Simulation summary

rev-vdW-DF2 with HSE06 band edges run on zinc-blende BP, Co in an interstitial position (Co_i), chemical potentials referenced to the elemental phases (remark: a lower state may be missing; not checked against measurements) finished: formation energy with Fermi level in mid gap = 3.18 eV, most stable charge with Fermi level in mid gap = 0.00 e
r²SCAN with HSE06 band edges run on ferroelectric TaLiO3, Ru substituting for Ta (Ru_Ta), chemical potentials referenced to the elemental phases (remark: not checked against measurements) finished: formation energy with Fermi level in mid gap = 7.70 eV, most stable charge with Fermi level in mid gap = 0.00 e
HSE06 hybrid DFT run on A-type La2O3, Sb substituting for La (Sb_La), chemical potentials referenced to the elemental phases (remark: a hybrid suits this metal reservoir poorly; not checked against measurements) finished: formation energy with Fermi level in mid gap = 5.92 eV, most stable charge with Fermi level in mid gap = 0.00 e, formation energy with Fermi level at valence band top (charge +2) = 1.03 eV, formation energy with Fermi level at valence band top (charge 0) = 5.92 eV
r²SCAN+rVV10 with HSE06 band edges run on zinc-blende InP, Al substituting for In (Al_In), chemical potentials referenced to the elemental phases (remark: not checked against measurements) finished: formation energy with Fermi level in mid gap = -0.65 eV, most stable charge with Fermi level in mid gap = 0.00 e
rev-vdW-DF2 with HSE06 band edges run on ferroelectric NbLiO3, Mo substituting for Nb (Mo_Nb), chemical potentials referenced to the elemental phases (remark: not checked against measurements) finished: formation energy with Fermi level in mid gap = 2.04 eV, most stable charge with Fermi level in mid gap = 1 e
HSE06 hybrid DFT run on alpha-TeO2 (P41212, tetragonal), B substituting for Te (B_Te), chemical potentials referenced to the elemental phases (remark: not checked against measurements) finished: formation energy with Fermi level in mid gap = -2.83 eV, most stable charge with Fermi level in mid gap = -1 e, formation energy with Fermi level at valence band top (charge +1) = -2.41 eV, formation energy with Fermi level at valence band top (charge -1) = -0.73 eV
HSE06 hybrid DFT run on gamma-InSe (R3m, rhombohedral), Si substituting for Se (Si_Se), Wyckoff 3a site with 3 In neighbours, mean distance 2.65 Å, chemical potentials set to the elemental phases (remark: not checked against measurements) finished: formation energy with Fermi level in mid gap = 3.43 eV, most stable charge with Fermi level in mid gap = -1 e, formation energy with Fermi level at valence band top (charge 0) = 3.43 eV, formation energy with Fermi level at valence band top (charge -1) = 4.01 eV
rev-vdW-DF2 with HSE06 band edges run on rutile MgF2, Si substituting for Mg (Si_Mg), chemical potentials referenced to the elemental phases (remark: an unsure finite-size correction; not checked against measurements) finished: formation energy with Fermi level in mid gap = 3.11 eV, most stable charge with Fermi level in mid gap = 2 e
r²SCAN with HSE06 band edges run on InAl7N8 (indium aluminum nitride) (Cm, monoclinic), H in an interstitial position (H_i), ordered alloy, chemical potentials referenced to the elemental phases (remark: a lower state may be missing; not checked against measurements) finished: formation energy with Fermi level in mid gap = 0.64 eV, most stable charge with Fermi level in mid gap = 1 e
r²SCAN with HSE06 band edges run on HfO2 (hafnium oxide) (P42/nmc, tetragonal), Si substituting for Hf (Si_Hf), chemical potentials referenced to the elemental phases (remark: not checked against measurements) finished: formation energy with Fermi level in mid gap = 3.42 eV, most stable charge with Fermi level in mid gap = 0.00 e
r²SCAN with HSE06 band edges run on low quartz (SiO2), Sc substituting for Si (Sc_Si), chemical potentials referenced to the elemental phases (remark: not converged with the cell's size; not checked against measurements) finished: formation energy with Fermi level in mid gap = 0.40 eV, most stable charge with Fermi level in mid gap = -1 e
r²SCAN+rVV10 with HSE06 band edges run on rhombohedral MoS2, Co substituting for Mo (Co_Mo), under the most favourable growth conditions for the dopant, Δμ_Co = -0.9 eV and Δμ_Mo = -2.31 eV relative to the elemental phases (remark: not checked against measurements) finished: formation energy with Fermi level in mid gap = 2.75 eV
HSE06 hybrid DFT run on B-Ta2O5 (C2/c, monoclinic), P substituting for Ta (P_Ta), chemical potentials referenced to the elemental phases (remark: a hybrid suits this metal reservoir poorly; not checked against measurements) finished: formation energy with Fermi level in mid gap = 3.73 eV, most stable charge with Fermi level in mid gap = 0.00 e, formation energy with Fermi level at valence band top (charge 0) = 3.73 eV, formation energy with Fermi level at valence band top (charge -2) = 12.39 eV
r²SCAN with HSE06 band edges run on Aurivillius-phase SrBi2Ta2O9 (Cmc21), Sb on Sr's site, with the pure elements as reservoirs (remark: not checked against measurements) finished: formation energy with Fermi level in mid gap = 4.81 eV, most stable charge with Fermi level in mid gap = 1 e
rev-vdW-DF2 with HSE06 band edges run on wurtzite CdS (P63mc), C on Cd's site, with the pure elements as reservoirs (remark: not checked against measurements) finished: formation energy with Fermi level in mid gap = 5.09 eV, most stable charge with Fermi level in mid gap = 1 e
HSE06 hybrid DFT run on Pb2ZrTiO6 (lead zirconium titanium oxide) (R3m, rhombohedral), Ni in an interstitial position (Ni_i), chemical potentials referenced to the elemental phases (remark: a lower state may be missing; a hybrid suits this metal reservoir poorly; not checked against measurements) finished: formation energy with Fermi level in mid gap = 0.51 eV, most stable charge with Fermi level in mid gap = 2 e, formation energy with Fermi level at valence band top (charge +4) = -4.83 eV, formation energy with Fermi level at valence band top (charge +3) = -4.42 eV, formation energy with Fermi level at valence band top (charge +2) = -3.42 eV, formation energy with Fermi level at valence band top (charge +1) = -1.33 eV
rev-vdW-DF2 with HSE06 band edges run on Al7BN8 (Cm, monoclinic), Ge substituting for Al (Ge_Al), at the 4b lattice site of an ordered alloy, with 4 nitrogen neighbours averaging 1.88 Å from the site, atoms exchanged with the pure elemental phases (remark: a lower state may be missing; not checked against measurements) finished: formation energy with Fermi level in mid gap = 2.78 eV, most stable charge with Fermi level in mid gap = 1 e
rev-vdW-DF2 with HSE06 band edges run on zinc-blende GaAs (F-43m), Re on Ga's site, with the pure elements as reservoirs (remark: not checked against measurements) finished: formation energy with Fermi level in mid gap = 3.15 eV, most stable charge with Fermi level in mid gap = 0.00 e
HSE06 hybrid DFT run on ZrO2 (zirconium oxide) (P42/nmc, tetragonal), As substituting for O (As_O), chemical potentials referenced to the elemental phases (remark: an unsure finite-size correction; not checked against measurements) finished: formation energy with Fermi level in mid gap = 5.55 eV, most stable charge with Fermi level in mid gap = 7 e, formation energy with Fermi level at valence band top (charge +7) = -14.53 eV
r²SCAN with HSE06 band edges run on YAl3N4 (yttrium aluminum nitride) (Cm, monoclinic), Ru in an interstitial position (Ru_i), ordered alloy, chemical potentials referenced to the elemental phases (remark: a lower state may be missing; the guest may have taken a host atom's site; not checked against measurements) finished: formation energy with Fermi level in mid gap = 3.31 eV, most stable charge with Fermi level in mid gap = 2 e
rev-vdW-DF2 with HSE06 band edges run on GeSi3 (P-4m2, tetragonal), Re substituting for Ge (Re_Ge), ordered alloy, chemical potentials referenced to the elemental phases (remark: not checked against measurements) finished: formation energy with Fermi level in mid gap = 2.57 eV, most stable charge with Fermi level in mid gap = -1 e
r²SCAN with HSE06 band edges run on cubic BAs, Li in an interstitial position (Li_i), chemical potentials referenced to the elemental phases (remark: a lower state may be missing; not checked against measurements) finished: formation energy with Fermi level in mid gap = 1.00 eV, most stable charge with Fermi level in mid gap = 1 e
HSE06 hybrid DFT run on 2H-WSe2 (P63/mmc, hexagonal), Ni in an interstitial position (Ni_i), chemical potentials referenced to the elemental phases (remark: a lower state may be missing; a hybrid suits this metal reservoir poorly; not checked against measurements) finished: formation energy with Fermi level in mid gap = 1.11 eV, most stable charge with Fermi level in mid gap = 0.00 e, formation energy with Fermi level at valence band top (charge +1) = 0.58 eV, formation energy with Fermi level at valence band top (charge 0) = 1.11 eV
r²SCAN with HSE06 band edges run on rutile TiO2 (P42/mnm), interstitial Ta, with the pure elements as reservoirs (remark: a lower state may be missing; an unsure finite-size correction; the guest may have taken a host atom's site; not checked against measurements) finished: formation energy with Fermi level in mid gap = -6.74 eV, most stable charge with Fermi level in mid gap = 5 e